HfO2/SiO2 on Si0.5Ge0.5(001) pseudomorphically strained to Si, Si dangling bond (backed by one Ge, one O and one Si) with added F (charge 0; 0.2 Å into the amorphous SiO2 from the Si0.5Ge0.5/SiO2 interface at the channel's lower face; nearest its centre are F at 0.8 Å, Si at 0.8 Å and O at 2.0 Å) in a stack by PBEsol on HSE06 geometries (remark: atoms' shifts narrowly missed their lab check; one small model of the interface; the alloy is an ordered stand-in) => initial-state O 1s BE with the defect minus that without it, for one atom 4.3 Å from the defect center 0.01 eV, initial-state Ge 2p BE with the defect minus that without it, for one atom 4.5 Å from the defect center 0.02 eV, initial-state O 1s BE with the defect minus that without it, for one atom 4.6 Å from the defect center -0.06 eV
beta-N4Si3, magnesium-titanium pair (Mg_Si–Ti_Si), charge -1, spin 1/2, about C1 symmetry, nucleus: Si with 4 N at 1.72 to 1.74 Å, 1.74 Å from the atom with the most spin, the higher in isotropic coupling's size of 2 such by HSE06 hybrid DFT => N↑ − N↓ in the atom's Voronoi cell 0.003 electrons, s contribution to the site's PAW-sphere spin magnetisation -0.003 electrons, p-orbital spin population in the atom's PAW sphere -0.007 electrons, d contribution to the site's PAW-sphere spin magnetisation 0.007 electrons
NTa (P-6m2), freestanding 1.3-nm-thick (0001)-oriented thin film, 9-atomic-layer slab, Ta termination on both surfaces, ordered Cl overlayer adsorbed on the upper one at a coverage of 6.7 atoms/nm², 300 K, current ∥ [11-20] by r2SCAN meta-GGA (remark: not checked against measurements; a slightly lower magnetic state may exist; the adsorbed atoms are so close that they probably repel and overlap; for the clean film: magnetic here, unlike the bulk, perhaps spuriously; for the clean film: functionals differ widely on its moments; for the clean film: not relaxed again in its lowest spin state; for the clean film: another spin state competes) => ballistic conductance normalised by that of the bare film for the same transport direction 0.740
W(CO)6 on fluorinated bixbyite In2O3(111) (3.4 bridging F/nm²), intact molecule, surface coverage 0.56 nm^-2 by r²SCAN+rVV10 (remark: not checked against measurements) => E_slab+ads − E_slab − E_ads,free -0.72 eV
ZrB2/o-Hf0.5Zr0.5O2/ZrB2 stack in short circuit ((001)-oriented Pca2_1 film, Zr-terminated (0001) electrodes), film thickness 8 cation planes, chemically ordered alloy, AlB2-structured ZrB2 strained in-plane to match the film, atomically sharp interfaces, single-domain state, P measured from cubic fluorite by HSE06 band edges on the r²SCAN+rVV10 line-up (remark: this method missed its lab check; the film became distorted at an interface) => φBn at the interface where P points from the film into the electrode 0.73 eV
one He atom on free-standing graphene with a divacancy rebuilt as three pentagons and three heptagons by rev-vdW-DF2 on r²SCAN+rVV10 geometries (remark: r2SCAN+rVV10 missed its lab check on the few such cases measured; partly strain, at r2SCAN+rVV10's lattice constant) => energy of the penetration transition state with respect to the free gas 4.79 eV, permeation barrier from the physisorbed state 4.81 eV
amorphous InGaZnO4, reaction Zn-O + H2 → Zn-H + H-O of one molecule with one Zn-O bond, lowest found in a search over such bonds by rev-vdW-DF2 on r²SCAN+rVV10 geometries (remark: barely checked against measurements; a learned potential made the glass; probably about 0.2 eV too low, to judge by coupled cluster on molecules; the search is unsure in glasses with a metal; reducing the cations instead may be far more favourable) => energy of the transition state with respect to the separated reactants (free molecule and glass) 0.79 eV
amorphous InGaZnO_x (In/Ga/Zn molar ratio 5/1/6), O atom (bonded to 3 In and 1 Zn at 2.03 to 2.20 Å), sample 5, generated by quenching, no defect introduced by HSE06 on r²SCAN geometries (remark: such values missed their lab check; a learned potential made the glass) => nuclear quadrupole coupling constant C_Q of ¹⁷O 1.85 MHz
a-Y2O3, reaction Y-O + NH3 → Y-NH2 + H-O of one molecule with one Y-O bond, for one 2.44 Å bond chosen as representative, with 6 O around the Y under attack and 4 Y around the leaving O, at 100°, 106° and 142° to the bond by transition-state theory on r²SCAN+rVV10 (remark: not checked against measurements; a learned potential made the glass; other bonds change too; includes the molecule's move from another atom, where it may react more easily; the attacked bond doesn't fully break; no tunnelling or back reaction) => log10(A/s⁻¹) at 25 °C (ZPE term included in A) 14.7, log10(A/s⁻¹) at 400 °C (ZPE term included in A) 13.9, log10(A/s⁻¹) at 900 °C (ZPE term included in A) 13.7
aminated monoclinic HfO2(001) with surface densities of 3.8 bridging NH2/nm² and 3.8 bridging OH/nm², band of the O-H stretch of hydrogen-bonded OH bonded to two Hf (the lower in wavenumber of 2 such; one mode per cell) at the reacting site after the step N-H* + HfCl4 → N-HfCl3* + HCl, supercell cross-section 1.1 nm² by DFT (PBEsol) (remark: not checked against measurements; the product may have lower forms; rough, from few k-points) => per-cell infrared absorption intensity summed over x and y in the surface plane 4400 km/mol
Pd at the (21-31) twin boundary in hcp Ru, substituting on the most compressed Ru site, one solute atom per 0.93 nm² by r2SCAN meta-GGA (remark: this method missed its lab check) => dopant or impurity segregation energy, bulk Ru substitutional site as zero (negative if trapped) -0.11 eV
surface reaction H2O(ads) + I(ads) → HI(ads) + OH(ads) on Si-terminated HfSi(210) (lattice parameters b < c < a) by harmonic transition-state theory on r²SCAN+rVV10//rev-vdW-DF2 (remark: the same calculation in rev-vdW-DF2 missed its lab check on barriers; a lower minimum lies just before the saddle) => base-10 logarithm of the per-site forward rate constant in s⁻¹ at 200 °C and unit coverages 2.2, base-10 logarithm of the per-site forward rate constant in s⁻¹ at 300 °C and unit coverages 4.0, base-10 logarithm of the per-site forward rate constant in s⁻¹ at 400 °C and unit coverages 5.3